First-principles data

magnesium mercury zinc selenide MgHgZnSe3 (space group P3m1); PET-MAD-S 1.6 (machine-learned potential); Voigt–Reuss–Hill shear modulus: 18.81 GPa; Young's modulus (Voigt–Reuss–Hill average): 50.16 GPa; elastic modulus C11: 78.20 GPa; elastic modulus C12: 37.45 GPa; elastic modulus C13: 32.62 GPa; elastic modulus C33: 90.03 GPa
Ga5P3Sb2 (space group R3m); PET-OMat-S (machine-learned potential); Voigt–Reuss–Hill shear modulus: 34.92 GPa; Young's modulus (Voigt–Reuss–Hill average): 87.14 GPa; elastic modulus C11: 106.3 GPa; elastic modulus C12: 32.71 GPa; elastic modulus C13: 29.28 GPa; elastic modulus C33: 123.5 GPa
intermetallic HfRhPdCu (space group Pmmm); PET-OMAD-S (machine-learned potential); Voigt–Reuss–Hill shear modulus: 84.24 GPa; Young's modulus (Voigt–Reuss–Hill average): 219.0 GPa; Hill-averaged Poisson ratio: 0.300; polycrystalline longitudinal elastic wave velocity vl: 4.791 km s⁻¹; aggregate shear-wave velocity VS: 2.561 km s⁻¹; Debye temperature ΘD from the average sound velocity: 348.6 K
KGeSb (space group P3m1); DFT-PBEsol; Voigt–Reuss–Hill shear modulus: 16.69 GPa; Young's modulus (Voigt–Reuss–Hill average): 41.97 GPa; elastic modulus C11: 64.68 GPa; elastic modulus C12: 16.93 GPa; elastic modulus C13: 17.02 GPa; elastic modulus C33: 36.81 GPa
zirconium iridium phosphide ZrIrP (space group F-43m); PET-OMAD-S (machine-learned potential); Voigt–Reuss–Hill shear modulus: 51.30 GPa; Young's modulus (Voigt–Reuss–Hill average): 142.6 GPa; elastic modulus C11: 269.0 GPa; elastic modulus C12: 190.1 GPa; elastic modulus C44: 61.16 GPa; Hill-averaged Poisson ratio: 0.390
NbTaV (space group Imma); SevenNet-0 (machine-learned potential); Voigt–Reuss–Hill shear modulus: 32.12 GPa; Young's modulus (Voigt–Reuss–Hill average): 90.71 GPa; maximum zone-centre phonon frequency ω_max of the modelled cell: 206.2 1/cm; mixing energy relative to NbV2 and NbTa2 in the Fd-3m structure: 29.64 meV/atom; Hill-averaged Poisson ratio: 0.412; polycrystalline longitudinal elastic wave velocity vl: 4.520 km s⁻¹
yttrium bismuth copper oxide YBiCu2O4 (space group P-3m1), (1,1) superlattice; SevenNet-l3i5+D3(BJ) (machine-learned potential); Voigt–Reuss–Hill shear modulus: 22.81 GPa; Young's modulus (Voigt–Reuss–Hill average): 63.91 GPa; maximum zone-centre phonon frequency ω_max of the modelled cell: 696.4 1/cm; Hill-averaged Poisson ratio: 0.401
HfTeH2 (space group R-3m); rVV10; Voigt–Reuss–Hill shear modulus: 25.91 GPa; Young's modulus (Voigt–Reuss–Hill average): 66.24 GPa; elastic modulus C11: 158.2 GPa; elastic modulus C12: 41.87 GPa; elastic modulus C13: 14.33 GPa; elastic modulus C33: 56.44 GPa
lanthanum molybdenum nitride LaMoN3 (space group Cmcm); DFT-PBEsol; Voigt–Reuss–Hill shear modulus: 55.79 GPa; Young's modulus (Voigt–Reuss–Hill average): 147.3 GPa; Hill-averaged Poisson ratio: 0.320; polycrystalline longitudinal elastic wave velocity vl: 5.829 km s⁻¹; aggregate shear-wave velocity VS: 3.001 km s⁻¹
indium bismuth antimonide In4BiSb3 (space group P-43m); PET-OMAD-S (machine-learned potential); Voigt–Reuss–Hill shear modulus: 19.95 GPa; Young's modulus (Voigt–Reuss–Hill average): 51.19 GPa; maximum zone-centre phonon frequency ω_max of the modelled cell: 171.4 1/cm; mixing energy relative to InSb and InBi in the F-43m structure: 3.623 meV/atom; Hill-averaged Poisson ratio: 0.283; polycrystalline longitudinal elastic wave velocity vl: 3.294 km s⁻¹
SrCaFe4Ge4 (space group Cmmm); PET-OMat-S (machine-learned potential); Voigt–Reuss–Hill shear modulus: 45.58 GPa; Young's modulus (Voigt–Reuss–Hill average): 110.4 GPa; Hill-averaged Poisson ratio: 0.211; polycrystalline longitudinal elastic wave velocity vl: 4.517 km s⁻¹; aggregate shear-wave velocity VS: 2.733 km s⁻¹; Debye temperature ΘD from the average sound velocity: 346.7 K
ordered RuGe0.2Si0.8 (space group P4/mmm); DFT-PBEsol; Voigt–Reuss–Hill shear modulus: 114.3 GPa; Young's modulus (Voigt–Reuss–Hill average): 300.5 GPa; elastic modulus C11: 516.1 GPa; elastic modulus C12: 148.8 GPa; elastic modulus C13: 150.7 GPa; elastic modulus C33: 501.4 GPa